Computed values

* adsorbed CCCCC on the Si-terminated (011) facet of IrSi (axes chosen so that b < a < c): rev-vdW-DF2 shortest C–Si bond length between adsorbate and surface 1.82 angstrom, shortest C–Ir bond length between adsorbate and surface 2.27 angstrom, longest carbon-carbon bond length in the adsorbate 1.38 angstrom
* Ti(cyclo[CCHCHCHCH])(CH3)2Cp adsorbed on Si-terminated C54-TiSi2(111): rev-vdW-DF2 shortest C–Si bond length between adsorbate and surface 1.89 angstrom, shortest C–Ti bond length between adsorbate and surface 2.56 angstrom, longest Ti–C bond in the adsorbed species 2.46 angstrom, longest carbon-carbon bond length in the adsorbate 1.45 angstrom
* CH3NCNCH3 adsorbed on the Si-terminated CoSi2(111) surface precovered with 16.1 Si atoms/nm², supercell area of 1.12 nm²: rev-vdW-DF2 shortest C–Si bond length between adsorbate and surface 2.01 angstrom, shortest N–Si bond length between adsorbate and surface 1.77 angstrom, longest C–N bond in the adsorbed species 1.47 angstrom
* CH2CCHCCH on Ni/Si-terminated NiSi(111): rev-vdW-DF2 shortest C–Si bond length between adsorbate and surface 1.88 angstrom, shortest C–Ni bond length between adsorbate and surface 2.08 angstrom, longest C–H bond in the adsorbed species 1.10 angstrom, longest carbon-carbon bond length in the adsorbate 1.49 angstrom
* CH3C(CH)OH/NiSi2(111) (Si-terminated): rev-vdW-DF2 shortest C–Si bond length between adsorbate and surface 1.84 angstrom, longest C–H bond in the adsorbed species 1.10 angstrom, longest carbon-carbon bond length in the adsorbate 1.50 angstrom, d(C–O) in the adsorbate 1.35 angstrom, d(O–H) in the adsorbate 0.99 angstrom
* cyclic CCCHCHCH adsorbed on Si-terminated TaSi2(10-12): rev-vdW-DF2 (remark: the surface itself rearranges) shortest C–Si bond length between adsorbate and surface 1.87 angstrom, shortest C–Ta bond length between adsorbate and surface 2.29 angstrom, longest carbon-carbon bond length in the adsorbate 1.48 angstrom, d(C–H) in the adsorbate 1.09 angstrom
* C2H2 adsorbed on Si/Ti-terminated Ti5Si3(0001): rev-vdW-DF2 (remark: the program warned about an electronic state) shortest C–Si bond length between adsorbate and surface 1.95 angstrom, shortest C–Ti bond length between adsorbate and surface 2.09 angstrom, longest C–H bond in the adsorbed species 1.11 angstrom, C–C bond length in the adsorbate 1.42 angstrom
* CH2NH2 adsorbed on the (110) facet of tetragonal-phase MoSi2 terminated by molybdenum and silicon: rev-vdW-DF2 shortest C–Si bond length between adsorbate and surface 1.96 angstrom, shortest N–Mo bond length between adsorbate and surface 2.30 angstrom, d(C–H) in the adsorbate 1.10 angstrom, d(C–N) in the adsorbate 1.51 angstrom, d(N–H) in the adsorbate 1.02 angstrom
* cyclo[CH2CH2CH2CH2CH] adsorbed on Ru/Si-terminated CsCl-type RuSi(110): rev-vdW-DF2 shortest C–Si bond length between adsorbate and surface 1.95 angstrom, longest carbon-carbon bond length in the adsorbate 1.55 angstrom
* C2 adsorbed on Si-terminated PtSi(011) (axes b < a < c): rev-vdW-DF2 shortest C–Si bond length between adsorbate and surface 1.87 angstrom, C–C bond length in the adsorbate 1.26 angstrom
* CHNH2 adsorbed on the Si-terminated (112) surface of tetragonal WSi2: rev-vdW-DF2 (remark: the surface itself rearranges) shortest C–Si bond length between adsorbate and surface 1.96 angstrom, d(C–H) in the adsorbate 1.10 angstrom, d(C–N) in the adsorbate 1.42 angstrom, d(N–H) in the adsorbate 1.02 angstrom